Computed values

* Cu4In3Sn [Pmm2]: RPBE (remark: doubtful: it includes the strain energy of another functional's geometry) E_form 0.0 eV atom⁻¹
* Hf4C3N [Pm-3m]: DFT (LDA) E_form -1.4 eV atom⁻¹
* Ti4Al3Si4Ge [C2]: DFT-PBE E_form -0.4 eV atom⁻¹
* rocksalt PbSe: PBE+SOC (remark: doubtful: it includes the strain energy of another functional's geometry) E_form -0.5 eV atom⁻¹ [lab value: formation enthalpy -102.9 kJ/mol (298 K)]
* Zr4C3N [R-3m]: DFT (LDA) (remark: doubtful: it includes the strain energy of another functional's geometry) E_form -1.3 eV atom⁻¹
* YSc4Al2InN8 [Pm]: DFT-PBEsol E_form -1.5 eV atom⁻¹
* LuVS6 [Pm]: PBE+D3(BJ) E_form -1.0 eV atom⁻¹
* TaW3 [Cmmm]: PET-OMat-S (machine-learned potential) E_form -0.1 eV atom⁻¹